Simulation summary

- Ti2V3Si4 (space group P21/c), (010) surface, 9.6 Å film: DFT-LDA density of states within about 0.2 eV of the Fermi level 0.737 states/eV per atom
- TaWIr3Co3 (space group Amm2): DFT-LDA net moment 0.00 μB per atom
- L21 GdPd₂In, Y dopant on a Gd site, 1/8 substitution: r2SCAN meta-GGA density of states within about 0.4 eV of the Fermi level 0.533 states/eV per atom, spin polarisation near the Fermi level 1.90 %, net spin moment of the cell 50.99 μB, largest spin moment on one atom 7.110 μB
- TiTa₅ (space group P2₁/m, No. 11), W dopant on a Ti site, 1/4 substitution: DFT (PBEsol) density of states within about 0.4 eV of the Fermi level 1.359 states/eV per atom
- BaAgAlGe2 (space group I-4m2), neutral Al-on-Ag antisite, 25-atom cell, from the pure elements: AM05 (remark: doubtful: it includes the strain energy of another functional's geometry) defect formation energy 0.24 eV
- NiAu (1 1 0) (space group P4/nmm, No. 129), d_slab = 8.0 Å: r2SCAN meta-GGA net moment 0.40 μB per atom
- Ca4CuGa (space group I422), neutral Ga vacancy, 24-atom cell: DFT (PBEsol) density of states within about 0.4 eV of the Fermi level 0.894 states/eV per atom
- CeCuOS (space group P4/nmm, No. 129): HSE06+SOC largest spin moment on one atom 0.810 μB, largest orbital moment on one atom, in size 0.075 μB
- hexagonal YH3O3 (space group P63/m), (0001) surface, 8.7 Å film: WC electron affinity 1.41 eV
- NiCu₂Al₃ (space group P4/mmm, No. 123), Co dopant on a Cu site, 1/8 substitution: DFT (PBEsol) substitution energy -1.09 eV
- Sr₂CaSnTe₄ (space group P2/m, No. 10), Al dopant on a Sn site, 1/4 substitution: r²SCAN+rVV10 net spin moment of the cell 1 μB, largest spin moment on one atom 0.402 μB
- ScTiCu₄Al₂ (1 1 0) (space group I4₁/amd, No. 141), d_slab = 8.6 Å: r2SCAN meta-GGA mean distance to the nearest neighbour 2.557 Å, distance between the film's outermost nuclei 6.927 Å, shortest distance between two atoms 2.527 Å
- Ni₄GeSi (space group P4mm, No. 99), neutral vacancy on the Si sublattice, 24 atoms/cell: TM density of states within about 0.4 eV of the Fermi level 0.587 states/eV per atom
- Pb₆SeTe₅ (space group Pmmm, No. 47): BEEF-vdW calculated widest gap near the Fermi level 0.592 eV, calculated gap between filled and empty levels 0.592 eV
- TiAgIn (11-20) (space group P6₃/mmc, No. 194), d_slab = 7.0 Å: r2SCAN meta-GGA surface energy 1.21 J/m²
- Zr₅AgSn₃ (space group P6₃/mcm, No. 193): DFT-LDA (remark: doubtful: it includes the strain energy of another functional's geometry) energy of formation -0.57 eV per atom
- LaPt₄Ni (space group P-31m, No. 162), neutral vacancy on the Pt sublattice (8-fold site), 36 atoms/cell: HSE06 hybrid DFT density of states within about 0.4 eV of the Fermi level 0.528 states/eV per atom
- In₈N₄P₂SbAs (space group P1, No. 1): PET-MAD-S 1.6 (machine-learned potential) bulk modulus 79 GPa
- ScHCl (space group R-3m, No. 166), neutral vacancy on the H sublattice, 24 atoms/cell: r²SCAN+D3(BJ) density of states within about 0.4 eV of the Fermi level 0.111 states/eV per atom
- AuAg₂GeSe₄ (space group I-4, No. 82), Li dopant on an Ag site (site 2 of 2), 1/8 substitution: r2SCAN meta-GGA substitution energy -1.89 eV
- AlGaBi₂O₈ (space group Immm, No. 71): HSE06 hybrid DFT calculated band gap 1.36 eV
- CaNi₃PdGa₆ (space group Amm2, No. 38): HSE06 hybrid DFT calculated band gap 0.00 eV
- Y₂Sc₂CSn₂ (space group I4/mmm, No. 139): MACE-MPA-0 (machine-learned potential) volume 22.7 Å³ per atom
- RuPtNi3Al5 (space group P4mm): DFT (PBEsol) bulk modulus 187 GPa
- Al₃B₂P₄As (0 1 0) (space group Cm, No. 8), d_slab = 5.3 Å: r²SCAN+D3(BJ) surface energy 1.22 J/m²
- RbLiZnS2 (space group I-4m2): HSE06 hybrid DFT volume 22.0 Å³ per atom
- Rb3LiAg2Sb2 (space group Pm): HSE06 hybrid DFT lattice constant b 6.081 Å, lattice constant c 6.787 Å, density 4.188 g/cm³, mean distance to the nearest neighbour 3.076 Å, mean distance from Sb to its 2 nearest neighbours 2.704 Å
- BaSr₂Fe₂O₆ (1 0 1) (space group I4/mmm, No. 139), d_slab = 11.3 Å: HISS (remark: not the ground state) largest spin moment on one atom 4.066 μB
- MgGa₂HfO₆ (space group R3, No. 146): r2SCAN meta-GGA calculated widest gap near the Fermi level 4.377 eV, calculated gap between filled and empty levels 4.377 eV
- VNiGa (space group P-6m2, No. 187): MACE-MPA-0 (machine-learned potential) shear modulus (Hill average) 58.09 GPa, Young's modulus (Hill average) 154.5 GPa, elastic constant C11 271.1 GPa, elastic constant C12 147.4 GPa, elastic constant C13 81.36 GPa, elastic constant C33 222.2 GPa
- Ba4LaRu3O12 (space group C2/m), Fe substituting for Ru (site 1 of 2), 1 in 6: HSE03 net spin moment of the cell 12 μB, largest spin moment on one atom 1.766 μB
- CaMgSc₂Zn₄ (10-10) (space group R-3m, No. 166), d_slab = 6.8 Å: SevenNet-0 (machine-learned potential) surface energy 0.98 J/m²